Computed values

Q: What does LAK on r²SCAN geometries give for an O atom (bonded to 1 In, 1 Ga and 2 Zn; 3.14 Å from the defect) at an O vacancy (charge +2; the missing O was bonded to 1 In and 3 Zn; nearest metals Zn at 2.0 Å, Zn at 2.1 Å, In at 2.3 Å, Zn at 2.6 Å and In at 3.2 Å) in amorphous InGaZnO4 (remark: such values missed their lab check; a learned potential made the glass)?
A: The ¹⁷O NMR quadrupolar coupling parameter C_Q is -2.15 MHz.

Q: What does transition-state theory on r²SCAN+rVV10 give for the reaction O-H* + Ru(EtCp)(NC4H4) → O-Ru(EtCp)* + pyrrole (Ru(EtCp)(NC4H4) = (ethylcyclopentadienyl)(pyrrolyl)ruthenium) at a full inhibitor layer of bis(dimethylamino)dimethylsilane (bound by SiMe2(NMe2)2 + H* → SiC4H12N* + C2H7N; 2.1 per nm²) on amorphous SiO2 surface with an OH density of 4.1 nm⁻² (lateral cell area 1.45 nm², under 10 Pa of gas) (remark: not checked against measurements; no saddle was found; one patch of a glass that a learned potential made; the products lie above the transition state; the slab has a lower form; with estimated vibrations)?
A: The log10(net TOF / s⁻¹) at 150 °C, without competing reactions is -11.6, the log10(net TOF / s⁻¹) at 250 °C, without competing reactions is -8.7 and the log10(net TOF / s⁻¹) at 350 °C, without competing reactions is -6.7.